Simulation summary

Sn2SiGe5 in Cm was studied in r²SCAN, where its calculated band gap equals 0.00 eV. cubic intermetallic LiHfIrSn in F-43m was studied in DD-r²SCANH, where its calculated band gap equals 2.30 eV. trigonal magnesium lead selenide (MgPb2Se3) in P-3m1 was studied in HISS+SOC, where its calculated band gap equals 0.61 eV. Within HSE, rhombohedral NaZnSeH in R-3m is found to have a calculated band gap of 3.30 eV. Within HSE, tetragonal calcium titanium nitride (CaTiN2) in P4/nmm (on the lattice of CaHfN2) is found to have a calculated band gap of 2.06 eV. Within LDA, Ta3W in P4/mmm is found to have a calculated band gap of 0.00 eV. cubic perovskite BaMoO3 in Pm-3m was studied in PBEsol+U, where its calculated band gap equals 0.00 eV. Within SCAN, ZnAl2Te4 in P-42m is found to have a calculated band gap of 1.94 eV. rhombohedral lutetium scandium aluminum oxide (LuSc2AlO6) in R3 was studied in HSE, where its calculated band gap equals 6.32 eV. Within M05, NaAcSbH in P-6m2 is found to have a calculated band gap of 1.46 eV. rhombohedral FrIBrCl in R3m was studied in r²SCAN+D3(BJ)-ATM, where its calculated band gap equals 2.33 eV. Ba2Ca6Zn3Ag in I4mm was studied in HSE, where its calculated band gap equals 0.00 eV.